DFT results

With non-SCC DFTB (tight binding), we obtain for SiC (silicon carbide) (P3m1, trigonal) (-1.5% axial strain in the [11-20] direction) an energy relative to the unstrained cell of 3.436 meV/atom and a uniaxial stress, positive in tension of -7.081 GPa. Calculations on 2H-silver aluminate (-0.75% biaxial strain parallel to (11-20)) with CHGNet 0.3.0 (machine-learned potential) yield an energy relative to the unstrained cell of 1.098 meV/atom and a mean in-plane stress, positive in tension of -2.134 GPa. With EAM (force field), we obtain for L12 Pd3Pt (-2% biaxial strain parallel to (001)) an energy relative to the unstrained cell of 7.598 meV/atom and a mean in-plane stress, positive in tension of -4.269 GPa. Calculations on BiZnI (Cmcm, orthorhombic) (-1.6% axial strain in the [001] direction) with r2SCAN+D3(BJ)-ATM yield an energy relative to the unstrained cell of 1.179 meV/atom and a uniaxial stress, positive in tension of -0.669 GPa. Calculations on 4H-zinc sulfide (+1.2% axial strain in the [11-20] direction) with DFT-LDA yield an energy relative to the unstrained cell of 0.815 meV/atom and a uniaxial stress, positive in tension of 1.141 GPa. Calculations on MgCd2ZnO4 (R3m) (+5.4% shear strain between [0001] and [11-20]) with r²SCAN yield an energy relative to the unstrained cell of 1.674 meV/atom and a shear stress of 0.717 GPa. Calculations on FeCeGe3 (I4mm, tetragonal) (-2% axial strain in the [001] direction) with rSCAN yield an energy relative to the unstrained cell of 3.665 meV/atom and a uniaxial stress, positive in tension of -2.853 GPa. With r²SCAN, we obtain for zinc metagermanate ilmenite (-2.4% biaxial strain parallel to (0001)) an energy relative to the unstrained cell of 17.42 meV/atom and a mean in-plane stress, positive in tension of -12.07 GPa. Calculations on Al2InN3 (P3m1, trigonal) (+2.25% biaxial strain parallel to (10-10)) with GGA-PBEsol yield an energy relative to the unstrained cell of 12.59 meV/atom and a mean in-plane stress, positive in tension of 7.291 GPa. Calculations on AlGaB3N5 (R3m, rhombohedral) (-0.75% biaxial strain parallel to (0001)) with SevenNet-l3i5 (machine-learned potential) yield an energy relative to the unstrained cell of 1.780 meV/atom and a mean in-plane stress, positive in tension of -4.895 GPa. With PET-MAD-S 1.6 (machine-learned potential), we obtain for GaAlB2P4 (Amm2) (-3% biaxial strain in the (001) plane, other dimensions held) an energy relative to the unstrained cell of 23.59 meV/atom and a mean in-plane stress, positive in tension of -8.630 GPa. Calculations on BaTiO3 (Amm2) (+1.5% shear strain between [010] and [001]) with optPBE-vdW yield an energy relative to the unstrained cell of 0.168 meV/atom and a shear stress of 0.255 GPa.